Calculated properties

cubic TiC(100)/monoclinic In2Si2O7(110) stack
functional: r2SCAN+rVV10 with HSE06 band edges
remark: this method failed a lab check: a barrier's change between two metals on one substrate
n-type SBH: 1.48 eV
p-type SBH: 3.30 eV

Au(001) on top of TeO2(100) (paratellurite type)
functional: r2SCAN+rVV10 with HSE06 band edges
n-type SBH: 2.05 eV

Y5Si3 on InAlAs2(001)
functional: r2SCAN with HSE06 band edges
remark: this method failed its lab check
n-type SBH: 0.35 eV
p-type SBH: 1.01 eV

Ru(0001) on top of HfO2(001) (baddeleyite structure)
functional: r2SCAN+rVV10 with HSE06 band edges
n-type SBH: 1.95 eV